Formula	Symmetry	Method	Theoretical band gap [eV]	lab value
silver indium sulfide (AgInS2)	#160	DFT (PBEsol)	0.37	AgInS2 (chalcopyrite, I-42d): band gap 1.9 eV
hafnium zirconium oxide (HfZrO4)	#115	GW (G₀W₀@PBE)	5.82	-